Computed values

Q: What does r²SCAN give for the Mo (bcc) grain boundary (Σ3, twist, (110) plane) with Sc solute (one solute atom per 0.84 nm²) (remark: not checked against measurements)?
A: The free-surface segregation energy from a substitutional site in bulk Mo (negative if bound) (solute at its most stable site on either fracture surface) is -1.09 eV.